fluorite-type silicon(IV) oxide / PBE / formation energy -1.47 eV atom⁻¹ [experiment: SiO2 (α-quartz): formation enthalpy -910.7 kJ/mol (298 K, assessed for consistency with phase equilibria)]
MgZn2O3 [Cmc21], ordered, space group Cmc21, 33% unlike pairs / PBEsol (remark: doubtful: it includes the strain energy of another functional's geometry) / formation energy -1.87 eV atom⁻¹
Ag3SbO4 [P-43n] / SevenNet-l3i5 (machine-learned potential) / formation energy -0.55 eV atom⁻¹
GeZr2O6 [C2] / PBE / formation energy -2.69 eV atom⁻¹
KScGa8 [C2/m] / PBEsol / formation energy -0.21 eV atom⁻¹
Ta3SbSe10 [Pmm2] / RPBE / formation energy -0.23 eV atom⁻¹
PbSn2O3 [P21/m] / SevenNet-l3i5 (machine-learned potential) / formation energy -1.25 eV atom⁻¹
WSbBi [Pmn21] / r2SCAN (remark: doubtful: it includes the strain energy of another functional's geometry) / formation energy 0.59 eV atom⁻¹
BaPbZr2O6 [Cm] / MACE-MPA-0+D3(BJ) (machine-learned potential) (remark: doubtful) / formation energy -3.05 eV atom⁻¹
Mg2PI [R3m] / PET-OMat-S+D3(BJ) (machine-learned potential) / formation energy -0.68 eV atom⁻¹
In2ClBr [P4/mmm] / PET-MAD-S 1.6 (machine-learned potential) / formation energy -0.87 eV atom⁻¹
SnPbSSe, two-dimensional crystal / PBE (remark: doubtful: it includes the strain energy of another functional's geometry) / formation energy -0.43 eV atom⁻¹